First-principles data

Within PBEsol, Σ3 (112)[1-10] symmetric tilt grain boundary in fcc Rh (remark: not checked against measurements) is found to have a work of separation of 4.57 J/m².
Within harmonic transition-state theory on r2SCAN+rVV10//rev-vdW-DF2, CH$_{3}$CHCH* → CH$_{2}$CHCH* + H* on Cu(111) (remark: the same calculation in rev-vdW-DF2 missed its lab check on barriers) is found to have a log10 of the forward rate constant in s⁻¹ (200 °C) of 2.3, a log10 of the forward rate constant in s⁻¹ (300 °C) of 4.1, a log10 of the forward rate constant in s⁻¹ (400 °C) of 5.3 and a log10 of the backward rate constant in s⁻¹ (300 °C, per site at unit coverages) of 6.1.
Within r2SCAN + T-matrix and Boltzmann transport, Au$_\text{Ga}$ in β-Ga$_{2}$O$_{3}$ (1×10²⁰ cm⁻³ defects of charge +2 on octahedral gallium sites, 300 K, within the RTA, free-carrier scattering omitted) (remark: this method missed its lab check on dopants that give free carriers; the defect's scattering is probably a little low) is found to have a phonon frequency (below which 50% of the heat is carried) of 2.1 THz and a phonon mean free path (below which 50% of the heat is carried) of 77 nm.
The reaction Hf(NMe2)4 → HfC8H24N4(H)* (in which the surface's O-H bond parts, with what it took from the surface in brackets; Hf(NMe2)4 = tetrakis(dimethylamido)hafnium) at a full inhibitor layer of acetylacetone (enol) (bound by Hacac + OH* → C5H7O2* + H2O; 3.3 per nm²) on amorphous HfO$_{2}$ with 6.7×10¹⁴ OH/cm² (1.19 nm² periodic slab model) was studied in r2SCAN+rVV10 (remark: one patch of a glass that a learned potential made), where its Bader charge of the reacting O atom at the transition state equals -1.34 e, its Bader charge of the reacting H atom at the transition state equals 0.58 e and its Bader charge of the reacting N atom at the transition state equals -1.21 e.
rutile TiO$_{2}$ with 2 Ti replaced by Sc and 2 interstitial lithium in a supercell of 8 formula units (stress-free C2 phase, most stable arrangement tested, ideal rutile frame with a ≤ b, single-domain state at fixed strain and 0 K) was studied in r2SCAN+rVV10 with PBEsol's Born charges and ε∞ (remark: this method missed its lab check; the cell is polar, so this may be a frozen ferroelectric's response; undoped rutile TiO2 comes out much too soft), where its lowest principal static permittivity equals 24.5, its middle principal static permittivity equals 63.3 and its highest principal static permittivity equals 71.2.
Within transition-state theory on PBEsol with r2SCAN+rVV10's prefactor, a single Ru atom adsorbed at a close-packed step of W(110) (remark: the same calculation in r2SCAN+rVV10 missed its lab check on barriers) is found to have a rate per path of hopping along the step's foot (25 °C) of 3.5 s⁻¹, a rate per path of hopping along the step's foot (100 °C) of 880 s⁻¹, a rate per path of hopping along the step's foot (250 °C) of 480000 s⁻¹ and a rate per path of hopping along the step's foot (400 °C) of 1.6e+07 s⁻¹.
Within PBE0-D3(BJ)/SMD//B3LYP-D4 with no outer waters and a literature proton hydration energy, the aqueous half-reaction [Cu(N2H4)(H2O)5]²⁺ + e⁻ ⇌ [Cu(N2H4)(H2O)2]⁺ + 3 H2O (ligand, in any protonation state: hydrazine) (remark: the same calculation in ωB97M-V/SMD missed its lab check; the method's mean absolute error on like measurements is 0.38 V) is found to have a standard reduction potential vs SHE of 0.48 V.
C$_\text{N}$-V$_\text{N}$ in beta-Si$_{3}$N$_{4}$ (charge -1, spin 1/2, on the N site with 3 Si at a mean 1.73 Å and the N site with 3 Si at a mean 1.74 Å, about Cs symmetry, nucleus: N with 3 Si at 1.72 to 1.78 Å, 4.55 Å from the atom with the most spin) was studied in HSE06, where its isotropic ¹⁴N hyperfine coupling a equals 17.9 MHz, its axial ¹⁴N hyperfine coupling b (A∥ = a + 2b) equals 2.52 MHz, its quadrupole coupling eQVzz/h of ¹⁴N equals -2.31 MHz, its field-gradient asymmetry η equals 0.13, its net spin on the atom (in its Voronoi cell) equals 0.051 electrons and its net s spin on the atom (in its PAW sphere) equals 0.006 electrons.